Simulation summary

Formula & Symmetry & Functional & Density of states within about 0.4 eV of the Fermi energy [states/eV per atom] & Energy relative to the I4/mmm ordering [meV/atom] \\
\hline
Bi3La4Te & Pmmm, #47 & PBEsol & 0.366 & 2.609 \\